We ran DFT-PBEsol on Mg2NiCu [P4/mmm, #123] (remark: without LO-TO splitting) and found that its highest zone-center phonon is 302 cm-1. We ran HSEsol on YScCd [I4mm, #107] (remark: without LO-TO splitting) and found that its highest zone-center phonon is 170 cm-1.